Simulation summary

PBE0-D3(BJ)//ωB97X-D3(BJ) run on gas-phase reaction IrH(CO)4 + CH3OH → Ir(CH3O)(CO)4 + H2 (remark: the same calculation in ωB97M-V missed its lab check on transition metals' reaction enthalpies) finished: reaction enthalpy ΔH_r (298 K) = 111.7 kJ mol⁻¹
PBE0-D3(BJ) run on gas-phase reaction W(OiPr)5 → WH(OiPr)4 + Me2CO (remark: not checked against measurements) finished: ΔrH(298 K) = 165.6 kJ mol⁻¹, entropy change of the reaction at 298 K and 1 bar = 194 J/(mol K)
PW6B95-D3(BJ)//ωB97X-D3(BJ) run on gas-phase protolysis Cu(iPr-amd) + CH3OH → Cu(CH3O) + HiPr-amd, HiPr-amd: N,N'-diisopropylacetamidine, iPr-amd: N,N'-diisopropylacetamidinate (remark: the same calculation in ωB97M-V missed its lab check on transition metals' reaction enthalpies) finished: reaction enthalpy ΔH_r (298 K) = 61.0 kJ mol⁻¹
ωB97M-V//ωB97X-D3(BJ) run on gas-phase oxidative addition Rh(MeCp) + H2 → RhH2(MeCp) (remark: this method missed its lab check on transition metals' reaction enthalpies) finished: reaction enthalpy ΔH_r (298 K) = -114.7 kJ mol⁻¹, ΔG of reaction at 100 °C and 1 bar = -64.0 kJ mol⁻¹, ΔG of reaction at 200 °C and 1 bar = -50.1 kJ mol⁻¹, ΔG of reaction at 300 °C and 1 bar = -36.2 kJ mol⁻¹, ΔG of reaction at 400 °C and 1 bar = -22.2 kJ mol⁻¹
ωB97M(2)//PBE0-D3(BJ) run on gas-phase reaction Sb(OEt)3 → SbH(OEt)2 + MeCHO (remark: not checked against measurements) finished: ΔrH(298 K) = 121.0 kJ mol⁻¹
ωB97M(2)//PBE0-D3(BJ) run on gas-phase reaction La(dmap)3 + H2O → La(OH)(dmap)2 + Hdmap, dmap: 1-dimethylamino-2-propoxo (remark: not checked against measurements) finished: ΔrH(298 K) = 50.1 kJ mol⁻¹
CCSD(T)//PBE0-D3(BJ) run on gas-phase reaction Al(CH3)ClF → AlClF + CH3 (remark: not checked against measurements) finished: heat of reaction, ΔH, at 298 K = 351.3 kJ mol⁻¹
CCSD(T)//ωB97X-D3(BJ) run on reaction NbF5(g) + SiHCl3(g) → Nb(SiCl3)F4(g) + HF(g) (remark: not checked against measurements) finished: reaction enthalpy ΔH_r (298 K) = 159.1 kJ mol⁻¹
ωB97M-V//PBE0-D3(BJ) run on gas-phase reaction CoCp2 + H2 → CoCpH + CpH (remark: not checked against measurements; unsure, as CCSD(T) disagrees; a ground state's spin is unsure) finished: ΔrH(298 K) = 147.2 kJ mol⁻¹, Gibbs energy change on reaction at 298 K and 1 bar = 123 kJ mol⁻¹, Gibbs energy change on reaction at 500 K and 1 bar = 106 kJ mol⁻¹, Gibbs energy change on reaction at 700 K and 1 bar = 90 kJ mol⁻¹
ωB97M-V//ωB97X-D3(BJ) run on the gas-phase addition Nb((CH3)3CN)(N(CH3)2)3 + SiH4 → Nb((CH3)3CNH)(N(CH3)2)3(SiH3) (remark: not checked against measurements) finished: reaction enthalpy ΔH_r (298 K) = 31.8 kJ mol⁻¹, ΔG of reaction at 100 °C and 1 bar = 87.6 kJ mol⁻¹, ΔG of reaction at 200 °C and 1 bar = 102.1 kJ mol⁻¹, ΔG of reaction at 300 °C and 1 bar = 116.4 kJ mol⁻¹, ΔG of reaction at 400 °C and 1 bar = 130.4 kJ mol⁻¹
PBE0-D3(BJ)//ωB97X-D3(BJ) run on gas-phase ligand-exchange reaction WF6 + SiH2Cl2 → WHF5 + SiHCl2F (remark: not checked against measurements) finished: reaction enthalpy ΔH_r (298 K) = 31.5 kJ mol⁻¹
ωB97M-V//ωB97X-D3(BJ) run on the gas-phase protolysis MoH2Cp2 + HI → MoH2CpI + CpH (remark: this method missed its lab check on transition metals' reaction enthalpies) finished: reaction enthalpy ΔH_r (298 K) = 134.4 kJ mol⁻¹, ΔG of reaction at 100 °C and 1 bar = 113.6 kJ mol⁻¹, ΔG of reaction at 200 °C and 1 bar = 108.4 kJ mol⁻¹, ΔG of reaction at 300 °C and 1 bar = 103.4 kJ mol⁻¹, ΔG of reaction at 400 °C and 1 bar = 98.6 kJ mol⁻¹
PBE0-D3(BJ) run on gas-phase reaction AlMe2(NHiPr) → AlMe2(NH2) + propene (remark: not checked against measurements) finished: ΔrH(298 K) = 73.0 kJ mol⁻¹, entropy change of the reaction at 298 K and 1 bar = 169 J/(mol K)
PBE0-D3(BJ) run on gas-phase reaction Fe(iPr-amd)2 + HF → FeF(iPr-amd) + HiPr-amd, iPr-amd: N,N'-diisopropylacetamidinato (remark: not checked against measurements) finished: ΔrH(298 K) = -4.9 kJ mol⁻¹, entropy change of the reaction at 298 K and 1 bar = 68 J/(mol K)
r2SCAN-D4//ωB97X-D3(BJ) run on gas-phase silylation Si(CH3)3(N(CH3)2) + SiH4 → CH3N(CH3)Si(CH3)2SiH3 + CH4 (remark: not checked against measurements) finished: reaction enthalpy ΔH_r (298 K) = 1.3 kJ mol⁻¹
optB88-vdW//PBE0-D3(BJ) run on gas-phase reaction Al(C2H5)2Cl → Al(C2H5)Cl + C2H5 (remark: not checked against measurements) finished: heat of reaction, ΔH, at 298 K = 295.9 kJ mol⁻¹